{"compound": "amorphous indium gallium zinc oxide with an atomic ratio of In:Ga:Zn = 4:2:3", "system": "Zn atom (bonded to 4 O; 2.46 Å from the defect) at interstitial H (charge +1; as a hydroxyl; nearest metals Zn at 2.5 Å, In at 2.6 Å, Ga at 2.6 Å, In at 3.3 Å and Ga at 3.4 Å)", "method": "LAK on r²SCAN geometries", "remark": "such values missed their lab check; a learned potential made the glass; includes a lasting rearrangement of the glass; the sign means little, as η is near 1", "quadrupole coupling C_Q of ⁶⁷Zn [MHz]": -27.7}
{"compound": "electron-attachment-induced fragmentation of vapor-phase SiFCl₂I into SiFClI⁻ and neutral Cl", "method": "CCSD(T)//ωB97X-D3(BJ)", "remark": "not checked against measurements", "thermochemical threshold energy at 0 K [eV]": 1.69}
{"compound": "gaseous SiEtCl3", "system": "name: trichloro(ethyl)silane", "method": "ωB97M-V without VV10//ωB97X-D3(BJ)", "remark": "not checked against measurements", "mean static electronic polarizability [Å³]": 13.3}
{"compound": "gas-phase reaction MoO2Br2 + SiF(OSiH3)3 → MoO(OSi(OSiH3)3)Br2F", "system": "second reactant: a molecular model of a fluoride; surface modeled: silica", "method": "ωB97M-V//ωB97X-D3(BJ)", "remark": "not checked against measurements; part of the path wasn't followed, so the barrier may be higher", "activation enthalpy at 298 K (from separated reactants, singlet path) [kJ/mol]": 79.2}
{"compound": "the gas-phase reaction TaCl4(NHtBu) → TaCl4 + NHtBu", "method": "a collision-limit estimate on ωB97M(2)//PBE0-D3(BJ)", "remark": "not checked against measurements", "log10 of an upper bound on the high-pressure rate constant in s⁻¹ (200 °C)": -17.7, "log10 of an upper bound on the high-pressure rate constant in s⁻¹ (300 °C)": -11.1, "log10 of an upper bound on the high-pressure rate constant in s⁻¹ (400 °C)": -6.6}
{"compound": "SnO₂", "space_group": "P4₂/mnm, No. 136", "system": "glide by [101̄] on the (101) slip plane, between atomic planes 1.03 Å apart", "method": "HSE06 on r²SCAN geometries", "remark": "not checked against measurements", "unstable stacking fault energy (relaxed only along the normal) [mJ/m²]": 3527}
{"compound": "an O vacancy in amorphous In-Zn oxide (In:Zn = 1:3)", "system": "153-atom sample no. 1, Fermi level at the conduction band minimum, against ½O2", "method": "HSE06 (relaxed in HSE06)", "remark": "a learned potential made the glass; not checked against measurements", "lowest formation energy plus long-range migration barrier (charge +2) [eV]": 3.10}
{"compound": "C", "space_group": "Fd3̄m, No. 227", "system": "Mo interstitial, neutral, 1e20 defects/cm³", "method": "HSE06 (partly with r²SCAN force constants) + T-matrix and Boltzmann transport", "remark": "the same calculation in r2SCAN missed its lab check; from a small supercell, whose images affect the defect strongly", "lattice thermal conductivity at 300 K (free paths limited by boundaries to 20 nm) [W/(m K)]": 57.8, "lattice thermal conductivity at 300 K (free paths limited by boundaries to 100 nm) [W/(m K)]": 139, "lattice thermal conductivity at 300 K (free paths limited by boundaries to 1000 nm) [W/(m K)]": 237}
{"compound": "glassy In₂O₃", "system": "O atom (bonded to 4 In; 3.98 Å from the defect) at an O vacancy (charge +2; the missing O was bonded to 4 In; nearest metals In at 2.2 Å, In at 2.4 Å, In at 2.4 Å, In at 2.7 Å and In at 4.0 Å)", "method": "r²SCAN", "remark": "such values missed their lab check; a learned potential made the glass; the sign means little, as η is near 1", "quadrupole coupling C_Q of ¹⁷O [MHz]": -0.76, "field-gradient asymmetry η": 0.91}
{"compound": "vacant O site at the 180° domain wall lying in the (010) plane of the polar o-phase (Pca2₁) of ZrO₂", "system": "with the tetragonal pattern reversed and the polar layers in register, which is locally Pbca, charge +2, defect at (0.25, 0.25, 0.25) of the non-polar parent's cell, 4-fold O site, one defect per 54 Å² of wall, wall moving with oxygen crossing the cation plane", "method": "LDA on r²SCAN+rVV10 geometries", "remark": "not checked against measurements; uncorrected for its images' field, which can attract the wall", "barrier for the wall to step through the defect (easier direction) [eV]": 1.044, "barrier for the wall to step through the defect (harder direction) [eV]": 1.164, "highest overall climb for the wall to pass the defect (easier direction) [eV]": 1.255, "highest overall climb for the wall to pass the defect (harder direction) [eV]": 1.257}
{"compound": "GaN(0001) (initially 0.75 ML OH + 0.25 ML H₂O filling the Ga top sites) with 2.9 Br atoms per nm² in place of OH", "system": "1.05 nm² cell", "method": "r²SCAN+rVV10", "remark": "a rebuilt layer, which a real surface needn't reach; the polar slab has an unscreened field; the starting surface has a lower form", "mean Bader charge before the modification (surface Ga bonded to 1 Br of the added atoms) [e]": 1.74, "mean Bader charge after the modification (surface Ga bonded to 1 Br of the added atoms) [e]": 1.61, "mean length of the intact back bonds to N before the modification (surface Ga bonded to 1 Br of the added atoms) [Å]": 1.945, "mean length of the intact back bonds to N after the modification (surface Ga bonded to 1 Br of the added atoms) [Å]": 1.940}
{"compound": "W on Mo's site beside O on S's site in free-standing monolayer 2H-MoS2", "method": "HSE", "remark": "not checked against measurements", "binding energy (positive if they attract) (between neutral defects) [eV]": 0.07}
{"compound": "tetragonal (P42/nmc) ZrO₂ co-doped with 3.12 at.% Ca and 6.25 at.% Nb (cation basis)", "system": "stress-free, one quasi-random Zr29Nb2CaO64 cell", "method": "HSE", "remark": "not checked against measurements", "mean optical permittivity": 4.75}
{"compound": "interstitial O in amorphous In-Ga-Zn oxide (In:Ga:Zn = 3:2:1)", "system": "at a site where it rests at charge 0 as a peroxide ion, with O bonded to Zn at 2.10 Å, In at 2.13 Å, In at 2.37 Å, and O bonded to Ga at 2.08 Å, In at 2.27 Å, In at 2.58 Å", "method": "r²SCAN", "remark": "a learned potential made the glass; not checked against measurements, and a related check on crystals missed; a single hole may be bound too weakly; one site in one model", "transition level below conduction band (0/-1) [eV]": 0.22, "transition level below conduction band (-1/-2) [eV]": 0.88, "transition level above valence band (0/-1) [eV]": 0.88, "transition level above valence band (-1/-2) [eV]": 0.22}
{"compound": "aqueous hydrolysis of Si(CH₃)₃-OCH₂CH₃ at the Si–O linkage", "system": "3 further explicit waters, in pure water, direct path with no adduct", "method": "ωB97M-V/C-PCM//B3LYP-D4", "remark": "this method missed its lab check", "Gibbs energy barrier at 25 °C (largest rise from the reactants or any minimum reached first) [kJ/mol]": 150.7, "log10 of the Eyring rate per bond in s⁻¹ (25 °C, in pure water)": -13.6}
{"compound": "dissociative (e,2e) reaction of gas-phase PO₂Br leading to neutral POBr and the O⁺ ion", "method": "CCSD(T)//ωB97X-D3(BJ)", "remark": "not checked against measurements", "thermochemical threshold energy at 0 K [eV]": 18.38}
{"compound": "CaF₂", "space_group": "Fm3̄m, No. 225", "system": "fluorite-type structure, in shear on (111) along [11-2], other stresses relaxed", "method": "HSE06 on r²SCAN geometries", "remark": "past the first instability in r2SCAN; on a coarse k-mesh that may miss the band edges", "band gap (at r2SCAN's highest stress) [eV]": 8.48}
{"compound": "clean TiN(100) surface", "system": "N atom (bonded to O, and to Ti of the surface) of intact adsorbed NO, coverage 0.86 per nm²", "method": "PBEsol ΔSCF on r²SCAN+rVV10 geometries", "remark": "not checked against measurements", "core-level N 1s binding-energy shift (relative to N bonded to 3 H in gaseous NH3, after adding the adsorbate-free surface's work function) [eV]": -5.31}
{"compound": "gaseous MoCl4(NEt2)", "system": "name: tetrachloro(diethylamido)molybdenum", "method": "PBE0-D3(BJ)//ωB97X-D3(BJ)", "remark": "not checked against measurements", "vertical ionization energy [eV]": 8.22, "vertical electron affinity [eV]": 2.70, "adiabatic electron affinity [eV]": 3.43, "anion vertical detachment energy [eV]": 3.65}
{"compound": "orthorhombic Pca2_1 ZrO₂ with Al and Ga on 6.25% and 6.25% of the cation sites and compensating V_O on 3.12% of the O sites", "system": "stress-free, one quasi-random Zr28Al2Ga2O62 cell", "method": "GGA-PBEsol", "remark": "not checked against measurements; the polar phase is strongly distorted", "Hill bulk modulus [GPa]": 181, "Hill shear modulus [GPa]": 70}
{"compound": "subsurface interstitial O under the Ni/Si-terminated NiSi(111) surface", "system": "axes b < a < c, the most weakly bound atom of an adsorbed layer of 5.2 O atoms/nm² (4 per cell), with the others left on the surface, most stable site up to 2.15 Å deep", "method": "rev-vdW-DF2", "remark": "the layer reconstructs the surface, and other reconstructions may be lower", "vibrational frequency of O in the fixed host (lowest of three modes) [cm⁻¹]": 452, "vibrational frequency of O in the fixed host (middle of three modes) [cm⁻¹]": 483, "vibrational frequency of O in the fixed host (highest of three modes) [cm⁻¹]": 631}
{"compound": "second transition state in the aqueous cleavage of the Ga-O bond of Ga(OH)2(H2O)-OIn(OH)2(H2O) (a cluster model of an oxide of In, Ga, Zn or Sn, such as IGZO or ITO) by HCl", "system": "3 further explicit waters, etchant at 1 mol/L, its parts already together, a path on which the metal first binds the new group; at this point: Ga-O breaks", "method": "B3LYP-D4/C-PCM", "Ga-O distance (bond to the leaving group) [Å]": 2.909, "magnitude of the imaginary frequency [cm-1]": 73}
{"compound": "reaction Ru(chd)* → Ru(cyclo[CH2CHCHCHCHCH])* + H* on Ru(10-15)", "system": "chd: 1,3-cyclohexadiene", "method": "RPBE//rev-vdW-DF2", "activation barrier from the adsorbed reactant [eV]": 0.30}
{"compound": "Cl-atom loss on electron ionization of gaseous TiCl(OH) (products: Ti(OH)⁺ + Cl + 2 e⁻)", "method": "B2GP-PLYP-D3(BJ)//ωB97X-D3(BJ)", "remark": "not checked against measurements", "thermochemical threshold energy at 0 K [eV]": 11.69}